We ran HSE06 + SOC on AlN/Al0.5625Ga0.4375N grown on AlN(10−10) (remark: this method failed a lab check: barrier for holes) and found that its valence band step from Al0.5625Ga0.4375N to AlN is -0.409 eV.
We ran a dielectric-dependent hybrid + SOC on β-Ga2O3/β-Al0.75In0.25GaO3 grown on β-Al0.75In0.25GaO3(001) (remark: this method failed a lab check: barrier for holes) and found that its valence band step from β-Al0.75In0.25GaO3 to β-Ga2O3 is 0.029 eV.
When SrHf0.5Ti0.5O3/AgNb0.75Sb0.25O3 on AgNb0.75Sb0.25O3(001) is calculated with a dielectric-dependent hybrid + SOC, the valence band step from AgNb0.75Sb0.25O3 to SrHf0.5Ti0.5O3 is -0.708 eV, the calculated band gap E_g of SrHf0.5Ti0.5O3 is 4.773 eV and the calculated band gap E_g of AgNb0.75Sb0.25O3 is 2.569 eV.
When AlAs0.0625P0.875Sb0.0625/ZnS0.75Te0.25 grown on GaAs(110) is calculated with HSE06 + SOC, the valence band step from ZnS0.75Te0.25 to AlAs0.0625P0.875Sb0.0625 is 0.261 eV, the calculated band gap E_g of AlAs0.0625P0.875Sb0.0625 is 1.787 eV and the calculated band gap E_g of ZnS0.75Te0.25 is 2.095 eV.
We ran a dielectric-dependent hybrid + SOC on Na0.5Ag0.5TaO3/K0.5Ag0.5Ta0.25Nb0.75O3 on SrTiO3(001) and found that its valence band step from K0.5Ag0.5Ta0.25Nb0.75O3 to Na0.5Ag0.5TaO3 is 0.039 eV, its calculated band gap E_g of Na0.5Ag0.5TaO3 is 3.477 eV and its calculated band gap E_g of K0.5Ag0.5Ta0.25Nb0.75O3 is 2.705 eV.
We ran HSE06 + SOC on Al0.5Ga0.5N/In0.1875Al0.375Ga0.4375N grown on GaN(0001) (remark: this method failed a lab check: barrier for holes) and found that its valence band step from In0.1875Al0.375Ga0.4375N to Al0.5Ga0.5N is -0.270 eV.
When Ge0.875Sn0.125/In0.3125Ga0.6875P grown on GaAs(110) is calculated with HSE06 + SOC, the valence band step from In0.3125Ga0.6875P to Ge0.875Sn0.125 is 1.219 eV, the calculated band gap E_g of Ge0.875Sn0.125 is 0.268 eV and the calculated band gap E_g of In0.3125Ga0.6875P is 1.924 eV.
When Al0.125Ga0.875As0.5625P0.4375/ZnS0.375Se0.25Te0.375 grown on Ge(110) is calculated with HSE06 + SOC, the valence band step from ZnS0.375Se0.25Te0.375 to Al0.125Ga0.875As0.5625P0.4375 is 0.260 eV, the calculated band gap E_g of Al0.125Ga0.875As0.5625P0.4375 is 1.731 eV and the calculated band gap E_g of ZnS0.375Se0.25Te0.375 is 2.086 eV.
We ran a dielectric-dependent hybrid + SOC on LaScO3/Ba0.5Sr0.5ZrO3 on PrScO3(001) and found that its valence band step from Ba0.5Sr0.5ZrO3 to LaScO3 is 0.486 eV, its calculated band gap E_g of LaScO3 is 6.182 eV and its calculated band gap E_g of Ba0.5Sr0.5ZrO3 is 5.599 eV.
When Al0.125Ga0.875P0.5Sb0.5/Ge grown on Ge(110) is calculated with HSE06 + SOC, the valence band step from Ge to Al0.125Ga0.875P0.5Sb0.5 is -0.273 eV, the calculated band gap E_g of Al0.125Ga0.875P0.5Sb0.5 is 1.043 eV and the calculated band gap E_g of Ge is 0.716 eV.
We ran a dielectric-dependent hybrid + SOC on LaLuO3/SrHfO3 grown on SrHfO3(001) and found that its valence band step from SrHfO3 to LaLuO3 is 0.858 eV, its calculated band gap E_g of LaLuO3 is 6.587 eV and its calculated band gap E_g of SrHfO3 is 6.437 eV.
We ran a dielectric-dependent hybrid + SOC on β-In0.25Ga1.75O3/β-Al0.5In0.5GaO3 on β-Ga2O3(010) (remark: this method failed a lab check: barrier for holes) and found that its valence band step from β-Al0.5In0.5GaO3 to β-In0.25Ga1.75O3 is -0.257 eV.
We ran a dielectric-dependent hybrid + SOC on PbSnO3/KTa0.25Sb0.75O3 grown on PbSnO3(001) and found that its valence band step from KTa0.25Sb0.75O3 to PbSnO3 is 0.799 eV, its calculated band gap E_g of PbSnO3 is 3.003 eV and its calculated band gap E_g of KTa0.25Sb0.75O3 is 2.384 eV.
We ran HSE06 + SOC on ZnTe/GaSb on GaSb(110) and found that its valence band step from GaSb to ZnTe is -0.782 eV, its calculated band gap E_g of ZnTe is 1.953 eV and its calculated band gap E_g of GaSb is 0.593 eV. As measured, the interface of GaSb with ZnTe has a valence band offset of 0.34 eV (GaSb's edge is the higher, (110) face, crystalline ZnTe on GaSb(110), photoemission).
We ran HSE06 + SOC on Al0.8125Ga0.1875N/Al0.1875Ga0.8125N grown on Al0.1875Ga0.8125N(0001) (remark: this method failed a lab check: barrier for holes) and found that its valence band step from Al0.1875Ga0.8125N to Al0.8125Ga0.1875N is -0.356 eV.
We ran a dielectric-dependent hybrid + SOC on BiAl0.5Sc0.5O3/SrSn0.75Ti0.25O3 grown on SrSn0.75Ti0.25O3(001) and found that its valence band step from SrSn0.75Ti0.25O3 to BiAl0.5Sc0.5O3 is 0.814 eV, its calculated band gap E_g of BiAl0.5Sc0.5O3 is 3.515 eV and its calculated band gap E_g of SrSn0.75Ti0.25O3 is 5.160 eV.
When AlAs0.625P0.1875Sb0.1875/Ge grown on Ge(110) is calculated with HSE06 + SOC, the valence band step from Ge to AlAs0.625P0.1875Sb0.1875 is -0.953 eV, the calculated band gap E_g of AlAs0.625P0.1875Sb0.1875 is 1.553 eV and the calculated band gap E_g of Ge is 0.716 eV.
When YAl0.25In0.75O3/Sr0.5Pb0.5TiO3 grown on Sr0.5Pb0.5TiO3(001) is calculated with a dielectric-dependent hybrid + SOC, the valence band step from Sr0.5Pb0.5TiO3 to YAl0.25In0.75O3 is -0.868 eV, the calculated band gap E_g of YAl0.25In0.75O3 is 5.331 eV and the calculated band gap E_g of Sr0.5Pb0.5TiO3 is 2.560 eV.
When Y0.5Bi0.5InO3/La0.5Y0.5ScO3 grown on Ba0.5Pb0.5TiO3(001) is calculated with a dielectric-dependent hybrid + SOC, the valence band step from La0.5Y0.5ScO3 to Y0.5Bi0.5InO3 is 0.764 eV, the calculated band gap E_g of Y0.5Bi0.5InO3 is 4.197 eV and the calculated band gap E_g of La0.5Y0.5ScO3 is 6.343 eV.
When BaSnO3/YLuO3 grown on LaScO3(001) is calculated with a dielectric-dependent hybrid + SOC, the valence band step from YLuO3 to BaSnO3 is -1.191 eV, the calculated band gap E_g of BaSnO3 is 3.431 eV and the calculated band gap E_g of YLuO3 is 6.366 eV.
We ran a dielectric-dependent hybrid + SOC on β-Al0.5In0.25Ga1.25O3/β-Al0.5Ga1.5O3 grown on β-Ga2O3(010) (remark: this method failed a lab check: barrier for holes) and found that its valence band step from β-Al0.5Ga1.5O3 to β-Al0.5In0.25Ga1.25O3 is 0.034 eV.
When KTa0.25Sb0.75O3/K0.5Ag0.5NbO3 grown on SrTiO3(001) is calculated with a dielectric-dependent hybrid + SOC, the valence band step from K0.5Ag0.5NbO3 to KTa0.25Sb0.75O3 is -1.043 eV, the calculated band gap E_g of KTa0.25Sb0.75O3 is 3.582 eV and the calculated band gap E_g of K0.5Ag0.5NbO3 is 2.588 eV.
We ran a dielectric-dependent hybrid + SOC on Sr0.5Pb0.5Zr0.5Ti0.5O3/SrHfO3 grown on PrScO3(001) and found that its valence band step from SrHfO3 to Sr0.5Pb0.5Zr0.5Ti0.5O3 is 1.351 eV, its calculated band gap E_g of Sr0.5Pb0.5Zr0.5Ti0.5O3 is 3.294 eV and its calculated band gap E_g of SrHfO3 is 6.371 eV.
We ran a dielectric-dependent hybrid + SOC on BaZr0.25Sn0.75O3/BiScO3 on PrScO3(001) and found that its valence band step from BiScO3 to BaZr0.25Sn0.75O3 is -1.366 eV, its calculated band gap E_g of BaZr0.25Sn0.75O3 is 5.070 eV and its calculated band gap E_g of BiScO3 is 3.480 eV.